First-principles data

amorphous InGaZnO4, O atom (bonded to 2 In, 1 Ga and 1 Zn; 3.48 Å from the defect) at interstitial H (charge +1; as a hydroxyl; nearest metals Zn at 2.3 Å, Zn at 2.4 Å, Zn at 2.5 Å, In at 2.5 Å and In at 2.7 Å) by r2SCAN meta-GGA (remark: such values missed their lab check; a learned potential made the glass) → quadrupole coupling C_Q of ¹⁷O 1.51 MHz, field-gradient asymmetry η 0.84
α-quartz SiO2 in P3221, Zr on Si's site next to interstitial F, charge -1, atom: O with 1 Si at 1.58 Å and 1 Zr at 1.99 Å, 2.0 Å from the defect by PBEsol ΔSCF on r2SCAN geometries (remark: such values missed their lab check) → core-level O 1s binding-energy shift (relative to the perfect crystal) -2.55 eV
bare W(110), reaction [S]* + HfCp(NMe2)3 → NMe2* + [S]Hf(C5H5)(NMe2)2* (HfCp(NMe2)3 = (cyclopentadienyl)tris(dimethylamido)hafnium) at a full inhibitor layer of benzenethiol (bound by PhSH → C6H5* + S* + ½ H2; 2.0 per nm²), 1.48 nm² cell by rev-vdW-DF2//r2SCAN+rVV10 (remark: not checked against measurements; from a constrained structure, not a true saddle) → transition-state energy (relative to the separated reactants) 1.24 eV, activation barrier (from the adsorbed state) 2.13 eV
β-silicon nitride, V_Si-O_i pair, charge -3, spin 1/2, about Cs symmetry, nucleus: Si with 4 N at 1.72 to 1.74 Å, 4.1 Å from the atom with the most spin, mean of 2 alike by DD-PBE0 on HSE06 geometries (remark: the isotropic part lacks core polarization) → isotropic ²⁹Si hyperfine coupling a -1.06 MHz, axial ²⁹Si hyperfine coupling b (A∥ = a + 2b) -0.39 MHz
β1-NiZn in P4/mmm by RPBE (remark: not checked against measurements) → product ρλ of resistivity and mean free path (constant mean free path, along a) 13.8 ×10⁻¹⁶ Ω m², product ρλ of resistivity and mean free path (constant mean free path, along c) 6.68 ×10⁻¹⁶ Ω m², product ρλ of resistivity and mean free path (constant mean free path, averaged over directions) 10.2 ×10⁻¹⁶ Ω m²
Pca2_1 Hf0.5Zr0.5O2:(Al,Ce) with 12.5% Al and 6.25% Ce on the cation sublattice and 3.12% charge-compensating V_O on the O sublattice, cell and ions relaxed to zero stress, single Hf13Zr13Al4Ce2O62 SQS cell by r2SCAN+rVV10 → effective coordination number of Ce 6.7, mean bond length of Ce 2.275 Å, effective coordination number of O 3.2, mean bond length of O 2.096 Å
hydroxylated monoclinic ZrO2(-111), with 4.5 bridging OH per nm², reaction MoCl5 → MoCl4* + Cl*, 1.33 nm² cell, gas at 10 Pa by transition-state theory on optB88-vdW//r2SCAN+rVV10 (remark: r2SCAN+rVV10 missed its lab check on sticking probabilities; an unconfirmed saddle; other bonds change too; the saddle may be that of another motion; with estimated vibrations) → log10 of the reverse rate constant in s⁻¹ (250 °C) 7.0
reaction Ru(hfac)* → Ru(CF3C(O)CC(CF3)O)* + H* on Ru(0001), hfac: hexafluoroacetylacetonate by r2SCAN+rVV10//rev-vdW-DF2 (remark: this method puts whole depositions too far uphill) → reaction energy (each species adsorbed separately) -0.18 eV
Cu(C5H5N)(H2O)4²⁺ (aq), square pyramidal, doublet, ligand bound by 1 ring N; ligand, in any protonation state: pyridine by B3LYP-D4/C-PCM with no outer waters → bond length from Cu to the ligand's ring N 1.977 Å, shortest bond length from Cu to water 2.024 Å, longest bond length from Cu to water 2.235 Å
gaseous MoO2H, name: hydridodioxomolybdenum by ωB97M-V//ωB97X-D3(BJ) (remark: not checked against measurements; unsure, as CCSD(T) disagrees) → adiabatic ionization energy (the cation is rearranged) 7.80 eV
the gas-phase dissociative ionization e⁻ + SnCl2(OMe) → SnCl2⁺ + OCH3 + 2 e⁻ by CCSD(T)//ωB97X-D3(BJ) (remark: not checked against measurements) → thermochemical threshold energy at 0 K 11.35 eV
amorphous In-Ga-Zn-O (In:Ga:Zn = 1:2:1), O atom (bonded to 3 Ga at 1.86 to 1.91 Å), quenched, defect-free, sample ID 4 by r2SCAN with semicore states (remark: such values missed their lab check; a learned potential made the glass) → quadrupole coupling C_Q of ¹⁷O 6.13 MHz
clean Mo(110), reaction Si(nBu)(OH)3 → C4H11O3Si* + H* (by O-H scission; Si(nBu)(OH)3 = butyltrihydroxysilane), surface cell area 1.12 nm² by r2SCAN+rVV10 → O-H distance at the transition state (a bond that the reaction breaks) 1.16 Å, lower bound on the transition state's imaginary frequency 1077 cm-1, zero-point correction to the transition-state energy (relative to the separated reactants) -0.17 eV
(2×1)-reconstructed Si(100) carrying one H on every dimer atom, etch step (*Si)Si(OH)3 + H2O2(g) → *Si(OH) + Si(OH)4(g) (H2O2 breaking the last Si-Si back bond; once the site has reacted with 2 H2O), 1.18 nm² supercell by rev-vdW-DF2//r2SCAN+rVV10 (remark: r2SCAN+rVV10 missed its lab check on barriers; a lower path may exist) → activation barrier (from the adsorbed state) 0.74 eV, transition-state energy (relative to the separated reactants) 0.27 eV, reverse barrier (from the adsorbed products) 5.73 eV
amorphous In-Ga-Zn-O (In:Ga:Zn = 4:1:1), In atom (neighbours O at 2.05, 2.05, 2.23 and 2.32 Å; H at 1.86 Å; nearest metal In at 3.14 Å; 1.86 Å from the defect) at an O vacancy holding two H (charge +2; as one H on metal and a hydroxyl; the missing O was bonded to 4 In; nearest metals In at 2.1 Å, In at 2.2 Å, In at 2.3 Å, In at 2.7 Å and In at 3.6 Å) by HSE06 on r2SCAN geometries (remark: such values missed their lab check, which had only other elements; a learned potential made the glass; includes a lasting rearrangement of the glass) → quadrupole coupling C_Q of ¹¹⁵In -296 MHz, field-gradient asymmetry η 0.42
amorphous HfO2 with 6.7 OH groups/nm², C atom (in C5HF6O2; bonded to O and 2 C; one of 2 alike) of reacted hexafluoroacetylacetone (enol) (split into C5HF6O2 (on Hf) and H (on O)), adsorbate coverage of 0.84 per nm² by r2SCAN ΔSCF on r2SCAN+rVV10 geometries (remark: not checked against measurements; one small patch, and a learned potential made the glass; other products may be lower; less sure, as electrons probably drifted into a level that the hole pulls down) → core-level C 1s binding-energy shift (relative to C bonded to O and 2 C in gaseous Hhfac, 1.23, 1.43 and 1.54 Å from its heavy neighbours) -2.46 eV, final-state (screening) part of the C 1s shift (relative to C bonded to O and 2 C in gaseous Hhfac, 1.23, 1.43 and 1.54 Å from its heavy neighbours) -1.43 eV
antiparallel bilayer of ZrS2 on H-MoTe2 in AbA CbA stacking, stacking written from the bottom layer up, anion sites capitalized, lattice mismatch fully accommodated by strain by optB86b-vdW (remark: not checked against measurements; rough, as the gap is nearly or fully closed) → electrostatic potential step (vacuum above minus below) -480.4 mV, interlayer shear mode of rigid layers 19.9 cm-1, interlayer breathing mode of rigid layers 34.5 cm-1
H-covered GaN(000-1) surface, reaction Mg(C5H5)2(g) + H* → MgC5H5* + C5H6(g) (exchange with a surface group; the molecule's C atom bonds to the surface group's H atom, and the rest of the molecule stays on the surface) at a surface N atom, 0.75 ML H coverage, 1.05 nm² surface cell by ωB97M-V//r2SCAN+rVV10 (remark: not checked against measurements; includes a rearrangement after desorption) → desorption energy of the gaseous product -0.23 eV
pair of neutral Be and Zn atoms in vacuum, zinc projectile, beryllium target at rest, energies in the laboratory system, classical scattering by the repulsive branch of the lowest state identified by scalar-relativistic r2SCAN (remark: not checked against measurements) → nuclear stopping cross section (at 825 eV) 314 eV Å², nuclear stopping cross section (at 2476 eV) 500 eV Å², nuclear stopping cross section (at 8255 eV) 697 eV Å², nuclear stopping cross section (at 24764 eV) 823 eV Å²
antiferrodistortive strontium titanate, Cu_Ti, charge -2, spin 1/2, about C1 symmetry, nucleus: Cu with 6 O at 1.98 to 2.11 Å, part of the defect and with the most spin by DD-PBE0 on HSE06 geometries (remark: some of the distortion may be the host's own) → net spin on the atom (in its Voronoi cell) 0.751 electrons
hydroxylated α-Al2O3(0001) slab bearing 15.3 bridging OH per square nanometer of surface, band of the umbrella of CH3 bonded to O (mixed with the C-C stretch of CH bonded to two C; one mode per cell) at the reacting site after the step O-H* + Hf(MeCp)2Me(OMe) → O-Hf(MeCp)2(OMe)* + CH4, 1.4 nm² surface cell by DFT (PBEsol) (remark: not checked against measurements; the product may have lower forms; rough, from few k-points) → infrared intensity (per cell, summed over both in-plane directions) 3.6 km/mol
zinc telluride, Y_Zn by r2SCAN+rVV10 → Bader charge of the Y atom (defect charge +1) 1.82 e, Bader charge of the Y atom (defect charge -1) 1.72 e
isolated slab with 8 metal-atom layers built from bulk P42/nmc Hf0.5Zr0.5O2 in the (112) orientation, clean film at a biaxial strain of +3%, Hf planes alternating with Zr planes, indexed to a 3.6 × 3.6 × 5.2 Å bulk cell by r2SCAN+rVV10 (remark: not checked against measurements; it may have no barrier to the lower form; only metastable; the k-mesh can miss a band edge) → electron affinity (from the bulk band edge, mean of both faces) 2.40 eV
pair of neutral Ti and Sb atoms in vacuum, unrestricted formalism, lowest electronic state obtained by scalar-relativistic r2SCAN → expectation value of S² (2 Å apart) 0.79, expectation value of S² (2.2 Å apart) 1.02, expectation value of S² (2.4 Å apart) 1.59